Calculated properties

Within r2SCAN, rhombohedral Sr<sub>3</sub>RuO<sub>6</sub> [R-3] is found to have an electrons per atom (filled shells, Ru 4d) of 5.4, a band centre from the Fermi level (filled shells, Ru 4d) of -4.73 eV, an electrons per atom (filled shells, O 2p) of 5.0 and a band centre from the Fermi level (filled shells, O 2p) of -2.35 eV. Within r2SCAN+U, monoclinic GaV<sub>2</sub>O<sub>5</sub> [C2/c] is found to have an electrons per atom (filled shells, O 2p) of 5.0 and a band centre from the valence band top (filled shells, O 2p) of -3.97 eV. monoclinic Cs<sub>2</sub>PuO<sub>2</sub>F<sub>4</sub> [C2/m] was studied in r2SCAN+U, where its electrons per atom (filled shells, Cs 5p) equals 5.9, its band centre from the valence band top (filled shells, Cs 5p) equals -5.56 eV, its electrons per atom (filled shells, Pu 6d) equals 1.5, its band centre from the valence band top (filled shells, Pu 6d) equals -3.29 eV, its electrons per atom (filled shells, Pu 5f) equals 4.7 and its band centre from the valence band top (filled shells, Pu 5f) equals -1.57 eV. monoclinic YSc<sub>12</sub>Zr<sub>5</sub> [C2/m] was studied in r2SCAN, where its electrons per atom (filled shells, Y 4d) equals 2.4, its band centre from the Fermi level (filled shells, Y 4d) equals -1.28 eV, its electrons per atom (filled shells, Sc 3d) equals 1.8, its band centre from the Fermi level (filled shells, Sc 3d) equals -0.92 eV, its electrons per atom (filled shells, Zr 4d) equals 3.2 and its band centre from the Fermi level (filled shells, Zr 4d) equals -1.13 eV.